Calculated properties

- trigonal CsNb6O5(BO3)2 in P-3m1, trigonal: r²SCAN volume 14.7 Å³ per atom